DFT results

r²SCAN+rVV10 run on Bi4GeTe7 (P-3m1), neutral Ge vacancy, Ge-rich finished: E_f = 0.54 eV
HSE06, as a correction to r²SCAN+rVV10 run on HgZnGeS4(101) surface (I-4) finished: HSE06 ionization potential of the most stable surface = 7.04 eV, electron affinity χ calculated with HSE06 = 4.12 eV